Computed values

Nb₂LiKS₆ (R32) was studied in DFT-LDA, where its energy of formation equals -1.02 eV/atom. ZrCaO₃ (R3̄) was studied in GGA-PBE, where its energy of formation equals -3.32 eV/atom. In the lab, ZrCaO3 (perovskite, Pnma) shows a formation enthalpy of -1766.9 kJ/mol (298.15 K). PtLiSb3 (I4mm) was studied in MACE-MPA-0 (machine-learned potential) (remark: doubtful: it includes the strain energy of another functional's geometry), where its energy of formation equals -0.14 eV/atom. NaCu2 (Fd-3m) was studied in PET-OMat-S (machine-learned potential), where its energy of formation equals 0.09 eV/atom. WHfO₅ (Pmc2₁) was studied in GGA-PBEsol (remark: doubtful: it includes the strain energy of another functional's geometry), where its energy of formation equals -2.72 eV/atom. SnSiO₄ (Pc) was studied in GGA-PBEsol (remark: doubtful: it includes the strain energy of another functional's geometry), where its energy of formation equals -2.08 eV/atom. Within GGA-PBE, MgPbCs₂Br₆ (P4/mmm) (remark: doubtful: it includes the strain energy of another functional's geometry) is found to have an energy of formation of -1.65 eV/atom. c-HfO₂ was studied in r2SCAN+D3(BJ), where its energy of formation equals -3.76 eV/atom. In the lab, HfO2 (monoclinic, P21/c) shows a formation enthalpy of -1144.7 kJ/mol, or -3.9547 eV/atom (298 K).